Calculated properties

According to PET-MAD-S 1.6 (machine-learned potential), lithium copper sulfide (LiCuS) (Cmcm) has an atomic volume of 14.7 Å³/atom. At the PBEsol+SOC level, γ′-TiCo3 (+0.75% [111] uniaxial strain) shows a calculated band-gap energy of 0.00 eV. At the HSE12s level, Ta2Rh2In (I4/mmm) shows an atomic volume of 16.7 Å³/atom. At the PET-OMat-S (machine-learned potential) level, strontium nickel ruthenium germanide (SrNiRuGe2) (I-4m2) (+1.6% equibiaxial strain in (100)) shows an atomic volume of 19.2 Å³/atom. At the SevenNet-0 (machine-learned potential) level, the La-Pd-Cd compound La3Pd4Cd4 (Immm) shows a heat of formation of -0.65 eV atom⁻¹. At the LDA level, CdCuZn2Se4 (I-42m) shows a density of states within about 0.2 eV of the Fermi energy of 0.540 states/eV per atom. At the vdW-DF3-opt2 level, iridium selenide (Ir3Se4) (R-3m) shows a density of states within about 0.2 eV of the Fermi energy of 0.776 states/eV per atom. According to MACE-MPA-0 (machine-learned potential), Re3HfS4Te4 (R3m) has an atomic volume of 23.1 Å³/atom. According to r²SCAN+SOC, niobium tungsten molybdenum sulfide (NbWMoS6) (Cm) has a density of states within about 0.2 eV of the Fermi energy of 0.298 states/eV per atom. According to r²SCAN, Ge5S2SeTe2 (C2/m) (remark: doubtful: the gap is so narrow that the bands may be inverted) has a CBM effective mass of 0.08 m₀. According to HSE, rubidium sodium iron bromide (Rb2NaFeBr6) (Immm) (120° spin spiral) has a calculated band-gap energy of 2.48 eV. At the r²SCAN+D3(BJ) level, C3H6N8 (P-1) (+2% equibiaxial strain in (001)) (remark: doubtful) shows a CBM effective mass of 4.54 m₀.